Relaxed structures from a DFT study of the reaction O-SiMe3* + [AlMe2(OiPr)]2 → O-Al2Me3(OiPr)2* + SiMe4 (inhibitor's displacement; following O-H* + SiMe3(NMe2) → O-SiMe3* + HNMe2; the grafted Si is bonded to one O of the surface) on hydroxylated α-Al2O3(0001), with 15.3 bridging OH per nm²

They can include metastable forms and reference structures, such as a clean host or a free molecule. Learned potentials proposed many of the starting structures, and made any amorphous part.

A slab (Al51C9H43O86), relaxed in r2SCAN+rVV10 with the first 35 atoms held:
189
Lattice="12.5758 0 0 -6.2879 10.891 0 0 0 30" pbc="T T F"
Al 0.001 0 6
Al 8.085 1.556 6
Al 3.594 3.112 6
Al -0.897 4.668 6
Al 7.187 6.224 6
Al 2.696 7.78 6
Al -1.796 9.335 6
O 11.002 0.59 6.137
O 1.299 1.069 6.137
O 3.871 1.453 6.137
O 6.511 2.146 6.137
O 9.383 2.625 6.137
O -0.621 3.009 6.137
O 2.019 3.702 6.137
O 4.892 4.181 6.137
O 7.464 4.565 6.137
O -2.472 5.258 6.137
O 0.401 5.737 6.137
O 2.972 6.121 6.137
O 5.612 6.814 6.137
O -4.091 7.293 6.137
O -1.519 7.677 6.137
O 1.121 8.369 6.137
O 3.994 8.848 6.137
O 6.565 9.233 6.137
O -3.37 9.925 6.137
O -0.498 10.404 6.137
O 2.074 10.788 6.137
Al 5.39 1.038 7.002
Al 0.899 2.594 7.002
Al 8.984 4.149 7.002
Al 4.492 5.705 7.002
Al 0.001 7.261 7.002
Al -4.49 8.817 7.002
Al 3.594 10.373 7.002
Al 2.694 0.517 7.28
Al 10.779 2.073 7.282
Al 6.292 3.63 7.28
Al 1.796 5.191 7.281
Al -2.694 6.743 7.279
Al 5.389 8.298 7.281
Al 0.9 9.854 7.282
O 4.272 0.071 8.282
O 6.787 0.561 8.279
O 9.598 0.932 8.279
O -0.216 1.623 8.283
O 2.295 2.118 8.286
O 5.106 2.492 8.284
O 7.872 3.174 8.283
O 10.387 3.665 8.282
O 0.614 4.042 8.285
O 3.378 4.729 8.279
O 5.892 5.22 8.278
O 8.702 5.596 8.277
O -1.117 6.291 8.276
O 1.399 6.785 8.279
O 4.21 7.154 8.275
O 6.974 7.841 8.277
O -3.092 8.34 8.275
O -0.286 8.716 8.277
O 2.476 9.402 8.28
O 4.992 9.893 8.275
O -4.777 10.268 8.278
Al 3.596 3.114 9.143
Al 7.194 6.218 9.149
Al 6.283 10.887 9.149
Al 8.091 1.551 9.156
Al -0.904 4.671 9.153
Al 2.7 7.785 9.171
Al -1.797 9.337 9.15
Al 5.391 1.041 9.613
Al 0.894 2.59 9.608
Al 8.987 4.141 9.617
Al 4.501 5.711 9.601
Al -0.007 7.275 9.605
Al -4.497 8.809 9.609
Al 3.588 10.363 9.619
O 0.201 5.625 10.44
O 2.978 6.335 10.435
O 8.36 0.122 10.466
O 11.183 0.47 10.47
O 1.103 0.956 10.463
O 3.856 1.687 10.466
O 6.695 2.036 10.47
O 9.206 2.515 10.475
O -0.598 3.221 10.5
O 2.198 3.613 10.488
O 4.696 4.084 10.484
O 7.467 4.782 10.465
O -2.281 5.13 10.465
O 5.811 6.691 10.451
O 8.31 7.182 10.462
O -1.522 7.909 10.457
O 1.298 8.252 10.471
O 3.795 8.734 10.463
O 6.554 9.44 10.456
O -3.19 9.812 10.46
O -0.689 10.308 10.467
Al 1.781 5.26 11.304
Al 2.679 0.51 11.36
Al 10.79 2.062 11.416
Al 6.299 3.627 11.39
Al -2.677 6.733 11.381
Al 5.369 8.268 11.386
Al 0.906 9.852 11.388
Al 8.072 1.575 11.731
Al 3.581 3.137 11.708
Al -0.888 4.668 11.738
Al 7.175 6.239 11.717
Al -1.822 9.367 11.723
Al 6.242 10.847 11.716
Al 2.631 7.755 11.792
O 4.23 7.292 12.511
O -4.765 10.435 12.543
O 4.037 0.014 12.616
O 6.943 0.449 12.616
H 4.792 0.626 12.646
O 9.609 1.109 12.585
O 2.363 2.052 12.574
O 5.102 2.644 12.564
O 7.658 3.098 12.63
O -1.995 3.547 12.618
O 6.035 5.108 12.603
O 8.716 5.767 12.574
O -1.287 6.211 12.572
O 1.586 6.577 12.622
H -0.508 6.795 12.588
O 6.768 7.752 12.618
O -2.931 8.221 12.615
H 7.519 8.367 12.635
O -0.281 8.907 12.57
O 2.261 9.314 12.635
O 5.113 9.74 12.596
O -0.435 1.455 12.655
H 0.416 1.9 12.724
H 1.054 3.423 12.744
H 8.403 3.723 12.666
O 0.712 4.326 12.679
O 3.199 4.646 12.719
H 3.97 5.252 12.691
H 3.037 9.898 12.66
H 7.346 0.165 13.44
H 2.685 1.748 13.427
H -2.53 7.935 13.44
H 9.779 1.349 13.498
H 5.313 2.859 13.472
H -1.71 3.334 13.512
H 6.401 4.847 13.451
H 8.839 6.076 13.472
H 4.377 7.368 13.455
H -0.105 9.204 13.463
H 5.424 9.457 13.458
H -4.549 10.532 13.469
Al 1.908 5.502 14.053
H -0.406 7.486 14.45
H 3.53 2.852 14.654
H -0.907 2.271 14.917
H -2.241 5.911 14.975
H 4.291 6.188 15.039
H 3.199 7.578 15.013
H 1.518 1.3 15.059
O 0.344 5.741 15.146
O 1.849 3.866 15.171
C 3.244 6.493 15.184
C -0.403 6.935 15.39
C 2.871 2.939 15.526
H 10.49 3.443 15.549
C -1.834 6.567 15.746
C 2.238 1.585 15.831
C -1.128 2.947 15.751
H -2.455 7.463 15.833
H 3.001 0.808 15.922
Al 0.34 4.22 16.14
H 1.263 8.068 16.171
H 3.044 6.356 16.252
H 4.193 4.373 16.461
C 0.25 7.792 16.461
H -1.308 2.305 16.621
H -0.331 8.706 16.611
C 3.725 3.418 16.69
H -1.878 6.047 16.707
H 1.69 1.63 16.776
H 4.507 2.683 16.897
H 0.296 7.258 17.413
H 3.12 3.536 17.589
C 0.635 4.529 18.06
H 1.461 5.213 18.275
H -0.258 4.951 18.536
H 0.841 3.598 18.6

A slab (Al51C9H43O86), relaxed in r2SCAN+rVV10 with the first 35 atoms held:
189
Lattice="12.5758 0 0 -6.2879 10.891 0 0 0 30" pbc="T T F"
Al 0.001 0 6
Al 8.085 1.556 6
Al 3.594 3.112 6
Al -0.897 4.668 6
Al 7.187 6.224 6
Al 2.696 7.78 6
Al -1.796 9.335 6
O 11.002 0.59 6.137
O 1.299 1.069 6.137
O 3.871 1.453 6.137
O 6.511 2.146 6.137
O 9.383 2.625 6.137
O -0.621 3.009 6.137
O 2.019 3.702 6.137
O 4.892 4.181 6.137
O 7.464 4.565 6.137
O -2.472 5.258 6.137
O 0.401 5.737 6.137
O 2.972 6.121 6.137
O 5.612 6.814 6.137
O -4.091 7.293 6.137
O -1.519 7.677 6.137
O 1.121 8.369 6.137
O 3.994 8.848 6.137
O 6.565 9.233 6.137
O -3.37 9.925 6.137
O -0.498 10.404 6.137
O 2.074 10.788 6.137
Al 5.39 1.038 7.002
Al 0.899 2.594 7.002
Al 8.984 4.149 7.002
Al 4.492 5.705 7.002
Al 0.001 7.261 7.002
Al -4.49 8.817 7.002
Al 3.594 10.373 7.002
Al 2.694 0.517 7.28
Al 10.779 2.073 7.282
Al 6.292 3.63 7.28
Al 1.796 5.191 7.281
Al -2.694 6.743 7.279
Al 5.39 8.298 7.281
Al 0.9 9.854 7.281
O 4.273 0.071 8.283
O 6.787 0.561 8.28
O 9.598 0.932 8.279
O -0.216 1.623 8.283
O 2.295 2.119 8.286
O 5.106 2.491 8.284
O 7.872 3.174 8.282
O 10.387 3.665 8.281
O 0.614 4.043 8.286
O 3.378 4.729 8.279
O 5.891 5.22 8.278
O 8.702 5.596 8.277
O -1.116 6.291 8.276
O 1.399 6.785 8.278
O 4.21 7.154 8.275
O 6.974 7.841 8.277
O -3.093 8.34 8.274
O -0.286 8.716 8.277
O 2.477 9.402 8.279
O 4.992 9.893 8.275
O -4.777 10.269 8.278
Al 3.596 3.115 9.144
Al 7.194 6.217 9.149
Al 6.284 10.888 9.149
Al 8.09 1.551 9.156
Al -0.903 4.672 9.153
Al 2.7 7.785 9.168
Al -1.798 9.336 9.15
Al 5.39 1.039 9.613
Al 0.895 2.592 9.609
Al 8.987 4.14 9.617
Al 4.501 5.711 9.601
Al -0.006 7.276 9.605
Al -4.496 8.809 9.608
Al 3.587 10.364 9.618
O 0.202 5.628 10.446
O 2.978 6.336 10.435
O 5.813 6.691 10.45
O 8.359 0.12 10.467
O 11.182 0.471 10.47
O 1.102 0.958 10.463
O 3.856 1.687 10.467
O 6.694 2.035 10.47
O 9.204 2.513 10.474
O -0.597 3.222 10.5
O 2.196 3.615 10.492
O 4.696 4.084 10.485
O 7.467 4.78 10.465
O -2.279 5.131 10.461
O 8.309 7.18 10.461
O -1.524 7.908 10.454
O 1.301 8.253 10.469
O 3.797 8.735 10.461
O 6.556 9.442 10.456
O -3.19 9.813 10.459
O -0.69 10.306 10.468
Al 1.782 5.263 11.314
Al 2.679 0.509 11.36
Al 10.788 2.062 11.415
Al 6.299 3.626 11.39
Al -2.678 6.733 11.377
Al 5.375 8.27 11.383
Al 0.904 9.849 11.392
Al 8.07 1.571 11.732
Al 3.578 3.137 11.709
Al -0.889 4.669 11.737
Al 7.176 6.238 11.719
Al -1.822 9.366 11.724
Al 6.242 10.851 11.717
Al 2.642 7.761 11.784
O 4.239 7.293 12.503
O -4.767 10.438 12.544
O 4.037 0.013 12.617
O 6.937 0.446 12.613
H 4.796 0.62 12.647
O 9.608 1.108 12.586
O 2.363 2.051 12.576
O 5.1 2.647 12.566
O 7.658 3.096 12.63
O -2.002 3.547 12.608
O 6.036 5.108 12.604
O 8.72 5.76 12.565
O -1.292 6.212 12.574
O 1.6 6.592 12.629
H -0.516 6.801 12.583
O 6.771 7.753 12.617
O -2.941 8.224 12.605
H 7.526 8.364 12.634
O -0.282 8.894 12.561
O 2.265 9.315 12.634
O 5.115 9.741 12.596
O -0.434 1.461 12.657
H 0.418 1.907 12.707
H 8.404 3.718 12.658
O 0.703 4.343 12.69
O 3.199 4.65 12.719
H 3.976 5.248 12.685
H 3.037 9.906 12.66
H 1.041 3.442 12.778
H 7.317 0.16 13.447
H 2.692 1.738 13.423
H 4.391 7.354 13.447
H -2.564 7.951 13.445
H 9.775 1.351 13.498
H 5.308 2.863 13.475
H -1.728 3.34 13.507
H 6.402 4.845 13.452
H 8.877 6.019 13.474
H -0.094 9.112 13.473
H 5.43 9.452 13.455
H -4.558 10.547 13.471
Al 1.942 5.547 14.07
H -0.86 7.279 14.466
H 3.479 2.876 14.641
H 1.304 8.407 14.893
H 1.43 1.378 15.037
H -0.935 2.403 14.974
H 4.369 6.096 15.023
H 3.377 7.558 15.032
O 1.834 3.932 15.185
O 0.408 5.873 15.199
C 3.346 6.471 15.18
H -2.078 3.687 15.429
C -0.333 7.08 15.401
C 2.831 2.969 15.521
C -1.182 3.141 15.748
C 0.594 8.244 15.706
C 2.16 1.631 15.812
H 2.901 0.832 15.889
H 0.005 9.155 15.853
Al 0.344 4.334 16.168
H 3.142 6.336 16.248
H -2.014 6.033 16.282
H 4.225 4.337 16.455
C -1.371 6.891 16.494
H -1.482 2.568 16.632
H -2.005 7.778 16.562
H 1.161 8.059 16.621
C 3.714 3.404 16.681
H 1.618 1.679 16.76
H 4.464 2.633 16.876
H -0.898 6.742 17.467
H 3.125 3.544 17.587
C 0.686 4.546 18.094
H 1.428 5.316 18.328
H 1.038 3.616 18.555
H -0.231 4.809 18.632

A slab (Al51C9H43O86), relaxed in r2SCAN+rVV10 with the first 35 atoms held:
189
Lattice="12.5758 0 0 -6.2879 10.891 0 0 0 30" pbc="T T F"
Al 0.001 0 6
Al 8.085 1.556 6
Al 3.594 3.112 6
Al -0.897 4.668 6
Al 7.187 6.224 6
Al 2.696 7.78 6
Al -1.796 9.335 6
O 11.002 0.59 6.137
O 1.299 1.069 6.137
O 3.871 1.453 6.137
O 6.511 2.146 6.137
O 9.383 2.625 6.137
O -0.621 3.009 6.137
O 2.019 3.702 6.137
O 4.892 4.181 6.137
O 7.464 4.565 6.137
O -2.472 5.258 6.137
O 0.401 5.737 6.137
O 2.972 6.121 6.137
O 5.612 6.814 6.137
O -4.091 7.293 6.137
O -1.519 7.677 6.137
O 1.121 8.369 6.137
O 3.994 8.848 6.137
O 6.565 9.233 6.137
O -3.37 9.925 6.137
O -0.498 10.404 6.137
O 2.074 10.788 6.137
Al 5.39 1.038 7.002
Al 0.899 2.594 7.002
Al 8.984 4.149 7.002
Al 4.492 5.705 7.002
Al 0.001 7.261 7.002
Al -4.49 8.817 7.002
Al 3.594 10.373 7.002
Al 2.694 0.517 7.279
Al 10.779 2.073 7.282
Al 6.292 3.63 7.28
Al 1.796 5.191 7.281
Al -2.694 6.743 7.28
Al 5.389 8.298 7.281
Al 0.901 9.854 7.282
O 4.273 0.072 8.279
O 6.788 0.561 8.279
O 9.598 0.931 8.279
O -0.217 1.624 8.283
O 2.295 2.119 8.285
O 5.107 2.492 8.283
O 7.872 3.174 8.282
O 10.388 3.666 8.284
O 0.614 4.044 8.287
O 3.377 4.729 8.279
O 5.892 5.22 8.278
O 8.703 5.596 8.277
O -1.115 6.291 8.279
O 1.399 6.785 8.281
O 4.21 7.154 8.276
O 6.973 7.841 8.277
O -3.093 8.34 8.272
O -0.285 8.716 8.276
O 2.476 9.401 8.282
O 4.991 9.893 8.275
O -4.779 10.269 8.275
Al 3.596 3.114 9.141
Al 7.194 6.217 9.149
Al -1.798 9.336 9.144
Al 6.282 10.888 9.147
Al 8.091 1.551 9.156
Al -0.902 4.671 9.158
Al 2.699 7.785 9.172
Al 5.391 1.04 9.61
Al 0.894 2.593 9.609
Al 8.99 4.142 9.618
Al 4.501 5.711 9.601
Al -0.007 7.274 9.608
Al -4.498 8.807 9.607
Al 3.586 10.363 9.619
O 2.979 6.335 10.438
O 5.812 6.69 10.45
O -3.192 9.818 10.448
O 8.358 0.119 10.469
O 11.181 0.471 10.469
O 1.1 0.957 10.458
O 3.856 1.686 10.462
O 6.696 2.034 10.469
O 9.206 2.514 10.476
O -0.594 3.226 10.505
O 2.196 3.615 10.491
O 4.697 4.082 10.482
O 7.468 4.78 10.465
O -2.276 5.134 10.467
O 0.205 5.628 10.454
O 8.308 7.179 10.459
O -1.527 7.909 10.452
O 1.297 8.248 10.478
O 3.795 8.733 10.463
O 6.553 9.441 10.454
O -0.69 10.307 10.463
Al 1.787 5.261 11.317
Al 2.675 0.51 11.353
Al 10.79 2.066 11.416
Al 6.301 3.625 11.387
Al -2.678 6.736 11.384
Al 5.374 8.269 11.383
Al 0.901 9.847 11.395
Al 8.072 1.57 11.732
Al 3.582 3.13 11.703
Al -0.885 4.679 11.746
Al 7.176 6.237 11.719
Al -1.83 9.368 11.709
Al 6.239 10.849 11.714
Al 2.64 7.754 11.794
O 4.241 7.291 12.507
O -4.769 10.439 12.538
O 4.033 0.013 12.612
O 6.94 0.444 12.618
H 4.79 0.623 12.641
O 9.61 1.11 12.587
O 2.36 2.05 12.564
O 5.104 2.64 12.56
O 7.658 3.095 12.629
O -1.997 3.551 12.614
O 6.036 5.105 12.603
O 8.72 5.762 12.568
O -1.294 6.219 12.583
O 1.613 6.575 12.647
H -0.529 6.819 12.638
O 6.77 7.754 12.615
O -2.963 8.237 12.582
H 7.528 8.362 12.625
O -0.301 8.902 12.563
O 2.261 9.311 12.635
O 5.113 9.74 12.595
O -0.432 1.46 12.651
H 0.423 1.901 12.7
H 8.405 3.718 12.657
O 0.709 4.338 12.711
O 3.207 4.638 12.713
H 3.982 5.238 12.684
H 3.034 9.899 12.662
H 1.042 3.432 12.779
H 7.335 0.152 13.444
H 2.679 1.739 13.415
H 6.404 4.841 13.45
H 4.401 7.347 13.45
H 9.776 1.353 13.5
H 5.316 2.856 13.467
H -1.722 3.34 13.512
H 8.881 6.01 13.479
H -2.639 8.014 13.458
H -0.178 9.182 13.47
H 5.432 9.452 13.453
H -4.553 10.538 13.464
Al 1.95 5.488 14.072
H 0.919 8.128 14.499
H 3.56 2.763 14.626
H -1.757 6.941 14.65
H -0.926 2.265 14.887
H 1.509 1.247 15.016
H 4.376 6.002 15.021
H 3.403 7.476 15.036
O 1.892 3.799 15.151
C 3.361 6.39 15.189
O 0.434 5.74 15.259
C 2.899 2.851 15.496
H 10.533 3.52 15.48
C 0.663 8.155 15.557
C -1.129 2.958 15.712
C -1.579 6.96 15.726
C 2.242 1.504 15.786
H 0.051 9.036 15.774
H 2.989 0.711 15.857
C -0.078 6.89 15.96
Al 0.398 4.143 16.136
H 1.598 8.257 16.106
H -2.076 6.085 16.154
H -2.009 7.854 16.182
H 3.165 6.258 16.259
H 4.249 4.246 16.454
H 11.198 2.337 16.58
H 1.704 1.546 16.737
C 3.76 3.298 16.668
H 4.527 2.545 16.864
H 0.093 6.723 17.03
H 3.157 3.414 17.569
C 0.688 4.379 18.068
H 1.499 5.07 18.321
H 0.912 3.429 18.567
H -0.217 4.758 18.557

A slab (Al51C9H43O86), relaxed in r2SCAN+rVV10 with the first 35 atoms held:
189
Lattice="12.5758 0 0 -6.2879 10.891 0 0 0 30" pbc="T T F"
Al 0.001 0 6
Al 8.085 1.556 6
Al 3.594 3.112 6
Al -0.897 4.668 6
Al 7.187 6.224 6
Al 2.696 7.78 6
Al -1.796 9.335 6
O 11.002 0.59 6.137
O 1.299 1.069 6.137
O 3.871 1.453 6.137
O 6.511 2.146 6.137
O 9.383 2.625 6.137
O -0.621 3.009 6.137
O 2.019 3.702 6.137
O 4.892 4.181 6.137
O 7.464 4.565 6.137
O -2.472 5.258 6.137
O 0.401 5.737 6.137
O 2.972 6.121 6.137
O 5.612 6.814 6.137
O -4.091 7.293 6.137
O -1.519 7.677 6.137
O 1.121 8.369 6.137
O 3.994 8.848 6.137
O 6.565 9.233 6.137
O -3.37 9.925 6.137
O -0.498 10.404 6.137
O 2.074 10.788 6.137
Al 5.39 1.038 7.002
Al 0.899 2.594 7.002
Al 8.984 4.149 7.002
Al 4.492 5.705 7.002
Al 0.001 7.261 7.002
Al -4.49 8.817 7.002
Al 3.594 10.373 7.002
Al 2.696 0.519 7.281
Al 10.78 2.074 7.28
Al 6.289 3.631 7.281
Al 1.797 5.187 7.283
Al -2.694 6.742 7.28
Al 5.391 8.298 7.281
Al 0.899 9.855 7.28
O 4.275 0.067 8.278
O 6.79 0.562 8.276
O 9.6 0.932 8.277
O -0.213 1.62 8.28
O 2.298 2.119 8.281
O 5.105 2.492 8.279
O 7.869 3.177 8.28
O 10.382 3.669 8.275
O 0.616 4.046 8.282
O 3.374 4.736 8.286
O 5.888 5.225 8.275
O 8.699 5.6 8.277
O -1.112 6.286 8.279
O 1.398 6.782 8.283
O 4.202 7.153 8.284
O 6.972 7.844 8.278
O -3.089 8.337 8.277
O -0.282 8.71 8.278
O 2.477 9.401 8.278
O 4.994 9.894 8.275
O -4.771 10.268 8.278
Al -0.899 4.665 9.144
Al 7.185 6.22 9.148
Al -6.282 10.888 9.149
Al 8.088 1.555 9.152
Al 3.595 3.114 9.154
Al 2.692 7.784 9.157
Al -1.792 9.336 9.151
Al 5.39 1.042 9.61
Al 0.902 2.594 9.616
Al 8.977 4.146 9.609
Al 4.48 5.71 9.615
Al 0.001 7.258 9.61
Al -4.485 8.814 9.61
Al 3.594 10.373 9.607
O 8.366 0.128 10.456
O 11.193 0.47 10.465
O 1.122 0.963 10.468
O 3.872 1.682 10.462
O 6.695 2.039 10.466
O 9.198 2.516 10.463
O -0.629 3.22 10.455
O 2.198 3.595 10.487
O 4.701 4.083 10.472
O 7.462 4.788 10.462
O -2.29 5.139 10.46
O 0.208 5.634 10.484
O 2.949 6.343 10.486
O 5.803 6.7 10.454
O 8.304 7.185 10.465
O -1.516 7.884 10.463
O 1.302 8.261 10.475
O 3.806 8.742 10.453
O 6.572 9.455 10.458
O -3.176 9.803 10.468
O -0.683 10.302 10.453
Al 2.713 0.508 11.379
Al 10.777 2.05 11.388
Al 6.29 3.633 11.387
Al 1.78 5.202 11.43
Al -2.691 6.733 11.384
Al 5.395 8.299 11.371
Al 0.909 9.883 11.381
Al -0.008 0.012 11.722
Al 8.066 1.584 11.73
Al 3.569 3.138 11.722
Al -0.937 4.639 11.702
Al 7.166 6.247 11.718
Al 2.676 7.792 11.731
Al -1.786 9.336 11.722
O 4.242 7.316 12.512
O 6.923 0.463 12.582
H 4.861 0.569 12.641
O 9.604 1.085 12.565
O -0.415 1.533 12.624
O 2.472 1.987 12.629
H 0.33 2.157 12.632
O 5.11 2.671 12.572
O 7.662 3.106 12.628
O 10.508 3.526 12.586
O 0.608 4.212 12.564
O 3.175 4.677 12.642
O 6.042 5.118 12.613
H 3.935 5.287 12.626
O 8.705 5.768 12.567
O -1.345 6.138 12.647
O 6.77 7.768 12.62
O -2.905 8.206 12.612
H 7.519 8.386 12.647
O -0.234 8.966 12.594
O 2.294 9.329 12.618
O 5.147 9.777 12.601
H 3.052 9.937 12.645
O -4.752 10.428 12.565
O -2.197 10.865 12.617
H 8.415 3.721 12.651
H -0.507 6.607 12.716
O 1.545 6.721 12.733
H 0.185 8.101 12.686
H 7.207 0.106 13.426
H 2.929 1.639 13.4
H 6.451 4.829 13.432
H 4.436 7.486 13.433
H -2.506 7.939 13.444
H 5.516 9.474 13.434
H 9.771 1.33 13.474
H 5.296 2.922 13.476
H -1.75 3.302 13.463
H 0.708 4.416 13.499
H 8.857 6.029 13.476
H -4.595 10.689 13.472
Al 1.856 6.57 14.449
H 2.592 3.548 14.507
H -0.124 9.03 14.722
H -2.042 5.073 14.776
H 0.408 2.458 14.936
H 3.665 8.284 15.125
O 1.32 4.962 15.224
H 4.373 6.662 15.173
O 0.373 7.161 15.387
C 3.459 7.234 15.367
C 2.083 3.736 15.452
H -2.167 7.819 15.519
C -0.117 8.498 15.675
C 1.12 2.606 15.75
C -1.796 4.855 15.819
H 1.679 1.675 15.879
H -1.828 3.767 15.95
C -1.536 8.397 16.197
H 1.812 9.289 16.243
H 3.786 4.749 16.318
Al -0.056 5.616 16.3
H -1.967 9.394 16.297
H -2.602 5.257 16.442
H 3.296 7.194 16.449
C 3.103 3.935 16.555
H 0.573 2.788 16.68
H 3.689 3.02 16.671
C 0.808 9.193 16.655
H 0.43 10.195 16.869
H -1.565 7.917 17.181
H 2.619 4.152 17.508
H 0.867 8.641 17.597
C 0.445 5.714 18.195
H 1.425 6.171 18.36
H 0.467 4.728 18.671
H -0.28 6.303 18.768

A slab (Al51C9H43O86), relaxed in r2SCAN+rVV10 with the first 35 atoms held:
189
Lattice="12.5758 0 0 -6.2879 10.891 0 0 0 30" pbc="T T F"
Al 0.001 0 6
Al 8.085 1.556 6
Al 3.594 3.112 6
Al -0.897 4.668 6
Al 7.187 6.224 6
Al 2.696 7.78 6
Al -1.796 9.335 6
O 11.002 0.59 6.137
O 1.299 1.069 6.137
O 3.871 1.453 6.137
O 6.511 2.146 6.137
O 9.383 2.625 6.137
O -0.621 3.009 6.137
O 2.019 3.702 6.137
O 4.892 4.181 6.137
O 7.464 4.565 6.137
O -2.472 5.258 6.137
O 0.401 5.737 6.137
O 2.972 6.121 6.137
O 5.612 6.814 6.137
O -4.091 7.293 6.137
O -1.519 7.677 6.137
O 1.121 8.369 6.137
O 3.994 8.848 6.137
O 6.565 9.233 6.137
O -3.37 9.925 6.137
O -0.498 10.404 6.137
O 2.074 10.788 6.137
Al 5.39 1.038 7.002
Al 0.899 2.594 7.002
Al 8.984 4.149 7.002
Al 4.492 5.705 7.002
Al 0.001 7.261 7.002
Al -4.49 8.817 7.002
Al 3.594 10.373 7.002
Al 2.696 0.519 7.28
Al 10.781 2.074 7.28
Al 6.287 3.633 7.281
Al 1.798 5.188 7.283
Al -2.694 6.742 7.28
Al 5.389 8.299 7.283
Al 0.899 9.854 7.28
O 4.277 0.064 8.278
O 6.788 0.562 8.279
O 9.596 0.935 8.278
O -0.211 1.619 8.278
O 2.301 2.115 8.278
O 5.104 2.491 8.28
O 7.867 3.181 8.281
O 10.382 3.669 8.272
O 0.619 4.044 8.279
O 3.373 4.737 8.285
O 5.887 5.227 8.277
O 8.698 5.6 8.279
O -1.109 6.283 8.28
O 1.402 6.783 8.285
O 4.2 7.155 8.288
O 6.971 7.845 8.279
O -3.088 8.335 8.274
O -0.281 8.71 8.279
O 2.473 9.406 8.283
O 4.992 9.895 8.274
O -4.769 10.267 8.277
Al 8.085 1.559 9.149
Al -0.895 4.659 9.142
Al -1.791 9.331 9.147
Al -6.284 10.887 9.149
Al 3.593 3.117 9.154
Al 7.181 6.223 9.151
Al 2.692 7.789 9.169
Al 5.392 1.039 9.606
Al 0.907 2.587 9.612
Al 8.976 4.154 9.607
Al 4.479 5.716 9.619
Al 0.01 7.25 9.612
Al -4.488 8.812 9.608
Al 3.59 10.376 9.611
O -0.623 3.218 10.45
O 6.57 9.462 10.45
O 8.355 0.142 10.464
O 11.19 0.478 10.459
O 1.126 0.957 10.467
O 3.876 1.658 10.465
O 6.688 2.051 10.469
O 9.2 2.525 10.458
O 2.206 3.575 10.481
O 4.694 4.083 10.468
O 7.455 4.803 10.463
O -2.284 5.131 10.46
O 0.225 5.626 10.482
O 2.955 6.334 10.504
O 5.796 6.712 10.466
O 8.313 7.184 10.46
O -1.511 7.876 10.462
O 1.302 8.249 10.482
O 3.798 8.746 10.454
O -3.173 9.79 10.464
O -0.683 10.298 10.462
Al 2.713 0.485 11.382
Al 10.78 2.056 11.379
Al 6.278 3.668 11.382
Al 1.801 5.18 11.438
Al -2.683 6.716 11.386
Al 5.39 8.331 11.381
Al 0.911 9.875 11.369
Al -0.002 0.021 11.725
Al 8.071 1.619 11.718
Al 3.583 3.08 11.721
Al -0.915 4.64 11.7
Al 7.185 6.275 11.722
Al -1.794 9.295 11.717
Al 2.684 7.772 11.759
H 4.918 0.395 12.643
O 6.87 0.542 12.595
O 9.59 1.109 12.567
O -0.407 1.549 12.61
O 2.479 1.95 12.622
H 0.334 2.178 12.597
O 5.132 2.799 12.629
O 7.661 3.151 12.6
O -2.04 3.533 12.605
H 8.405 3.775 12.636
O 0.625 4.201 12.563
O 3.167 4.61 12.633
O 5.979 5.203 12.604
O 8.711 5.755 12.56
O -1.298 6.161 12.616
H -0.467 6.652 12.578
O 4.252 7.466 12.597
O 6.786 7.797 12.6
O -2.902 8.178 12.618
H 7.525 8.425 12.639
O -0.236 9.017 12.608
O 2.288 9.355 12.58
O 5.13 9.821 12.575
H 3.067 9.937 12.612
O -4.749 10.412 12.558
O -2.213 10.816 12.627
H 4.009 5.084 12.654
O 1.577 6.703 12.777
H 5.567 1.978 12.88
H 4.671 6.668 12.929
H 0.165 8.212 12.945
H 7.144 0.192 13.447
H 2.893 1.661 13.439
H -1.642 3.241 13.429
H 6.262 4.813 13.438
H 5.371 9.443 13.424
H 9.754 1.354 13.478
H 0.709 4.43 13.496
H 8.875 5.96 13.482
H -2.523 7.906 13.458
H -4.585 10.64 13.473
Al 1.83 6.594 14.511
H 2.973 3.51 14.592
H 1.623 9.706 14.623
H 0.503 2.447 14.722
H -2.301 5.032 14.685
H -1.124 9.665 14.707
H 4.298 6.221 15.152
H 3.899 7.921 15.214
O 0.945 5.105 15.259
O 0.416 7.504 15.339
H -2.826 6.55 15.407
C 3.512 6.925 15.439
C -2.252 5.634 15.594
C 2.839 3.575 15.671
C 1.47 9.684 15.704
C 0.443 2.792 15.755
C -1.039 9.398 15.76
H -0.587 3.095 15.963
C 1.411 3.929 16.014
H -1.851 8.711 16.018
H 3.085 2.612 16.126
H 3.538 4.315 16.056
Al -0.413 6.058 16.131
C 0.312 8.776 16.055
H 1.267 10.694 16.07
H 2.398 9.34 16.162
H 0.679 1.951 16.41
H -2.782 5.103 16.391
H -1.166 10.298 16.366
H 3.386 6.846 16.525
H 1.357 4.213 17.07
H 0.366 8.528 17.121
C -0.092 6.094 18.068
H 0.938 6.332 18.353
H -0.341 5.137 18.539
H -0.735 6.835 18.557
